Formula; Symmetry; Case; Method; Calculated band gap [eV]; expt.
AgSbF6; R-3; at 3 GPa; r2SCAN; 2.22; -
Zr2P; P4/nmm; -; LDA; 0.00; -
YSeF; P-6m2; -; HLE16; 1.99; -
Ag2TlBiCl6; R3; -; PBE0; 4.52; -
ZnInAlSe4; I-4; -; HSE06; 2.43; -
AgGaGeSe4; I-4; under uniaxial strain of +2.4% in the [100] direction; GW (G₀W₀@HSE06); 2.53; unstrained AgGaGeSe4 (tetragonal): band gap 2.27 eV
CuHfSn; P63mc; on the lattice of CuTiSn; HISS; 0.00; -
HgMn3S2Te2; Cm; -; HISS; 1.34; -